| compound | space group | system | method | remark | result |
|---|---|---|---|---|---|
| Sn$_{2}$Ge$_{3}$SeTe$_{4}$ | R3m | - | hybrid DFT (HSE06) | - | a-axis length 4.241 Å; c-axis length 55.25 Å; density 6.048 g/cc; average distance from each atom to its closest neighbor 2.867 Å; smallest interatomic separation 2.833 Å |
| PbGeP$_{2}$O$_{8}$ | C2/c | silicon replacing germanium, 1 out of 4 | DFT (r2SCAN) | - | a-axis length 16.50 Å; length of lattice vector b 5.032 Å; c-axis length 7.962 Å; average distance from the impurity site to the 6 nearest atoms 1.775 Å; relative change in mean atomic volume -0.994 % |
| ScCuPb | P-62m | - | DFT (PBEsol) | - | a-axis length 6.800 Å; c-axis length 4.364 Å; density 8.998 g/cc; average distance from each atom to its closest neighbor 2.770 Å; Cu–neighbour distance averaged over the 12 closest atoms 3.009 Å |
| Cd2Zn5S7 | Cm | Mg substituting for Cd (site 1 of 2), 1 in 4 | DFT (r2SCAN) | - | a-axis length 12.93 Å; length of lattice vector b 3.880 Å; c-axis length 11.73 Å; average distance from the impurity site to the 4 nearest atoms 2.439 Å; relative change in mean atomic volume -0.750 % |
| alpha-silver gallium oxide | - | tellurium replacing gallium, 1 out of 13 | DFT (r2SCAN) | - | a-axis length 3.015 Å; c-axis length 18.86 Å; average distance from the impurity site to the 6 nearest atoms 2.159 Å; relative change in mean atomic volume 3.344 % |
| GeSi$_{11}$C$_{2}$ | R3m | - | DFT (r2SCAN) | - | a-axis length 3.652 Å; c-axis length 63.44 Å |
| palladium copper selenide Pd$_{3}$CuSe$_{6}$ | R3 | - | DFT (r2SCAN) | - | a-axis length 6.433 Å; c-axis length 16.76 Å |
| Cd$_{4}$GeSe$_{6}$ | Cc | - | DFT (r2SCAN) | - | a-axis length 13.00 Å; length of lattice vector b 7.503 Å; c-axis length 13.01 Å |
| strontium iron oxide Sr$_{4}$Fe$_{4}$O$_{11}$ | Cmmm | sulfur replacing oxygen (site 1 of 3), 1 out of 22 | DFT (r2SCAN) | not the ground state | a-axis length 7.820 Å; length of lattice vector b 11.00 Å; c-axis length 5.482 Å; average distance from the impurity site to the 2 nearest atoms 2.205 Å; relative change in mean atomic volume 2.871 % |
| IrCo6Ni5 | Cmmm | Pd substituting for Co (next to 4 Co, 2 Ir and 6 Ni), 1 in 18 | DFT (r2SCAN) | - | a-axis length 3.589 Å; length of lattice vector b 10.33 Å; c-axis length 7.238 Å; average distance from the impurity site to the 12 nearest atoms 2.573 Å; relative change in mean atomic volume 1.211 % |
| titanium manganese sulfide TiMnS$_{4}$ | P2/m | - | r²SCAN+rVV10 | - | a-axis length 5.806 Å; length of lattice vector b 3.376 Å; c-axis length 6.181 Å |
| NbIrCo$_{4}$ intermetallic | F$\bar{4}$3m | - | DFT (r2SCAN) | - | a-axis length 6.673 Å |